First-principles data

Within r2SCAN+D3(BJ), C<sub>2</sub>H<sub>7</sub>N<sub>3</sub>Se<sub>2</sub> [P-1] is found to have a mass density of 2.633 g/cm3, an avg. NN distance r<sub>NN</sub> of 1.219 Å, a unit-cell parameter a of 4.695 Å, a lattice parameter b of 7.207 Å, a lattice constant c of 8.922 Å and a first-shell ⟨d⟩ at the Se site of 1.912 Å.